## HgC4N3H5Cl2 (P21/m)
r2SCAN+SOC results
valence spin splitting: 0.00 meV
valence spin splitting coefficient α: 0.00 eV Å
conduction spin splitting: 0.00 meV
conduction spin splitting coefficient α: 0.00 eV Å

## NaTm(SO4)2 (P21/m)
DFT-r2SCAN results
hole mass (along a): 1.7 m_e
hole mass (normal to the ab plane): 32 m_e

## Hf2Ni2P3 (C2/m)
DFT-r2SCAN results
unscreened plasma energy of free electrons: 2.65 eV
least unscreened plasma energy over polarisations: 2.56 eV
lowest plasmon: 20.22 eV
sunlight absorbed by an opaque piece: 47 %
daylight through a 10 nm film: 29 %
width of hyperbolic range: 0.00 eV

## MgIn6Sn5 (Cmmm)
DFT-r2SCAN results
resistivity times mean free path along worst axis: 10.1 ×10⁻¹⁶ Ω m²

## Ca2PtO4 (Pbam)
r2SCAN shifted to the HSE06 gap results
onset of direct absorption at 1 per μm: 3.20 eV
calculated onset above band gap: 0.39 eV
onset of direct absorption at 10 per μm: 4.91 eV
direct absorption at 589 nm: 0.00 per μm
efficiency of an ideal solar cell 0.5 μm thick by direct absorption: 2.3 %

## BaZn3Al3 (P21/m)
DFT-r2SCAN results
mean Bader basin volume (Ba): 28.4 Å³
mean Bader basin volume (Zn): 23.1 Å³
mean Bader basin volume (Al): 15.9 Å³

## V(PO4)Cl (C2/c)
DFT-HSE06 results
calculated band gap: 2.66 eV

## MgHg2Te3 (Cc)
r2SCAN+rVV10 results
mean Bader charge (Mg): 1.60 e
mean Bader charge (Hg): 0.19 e
mean Bader charge (Te): -0.66 e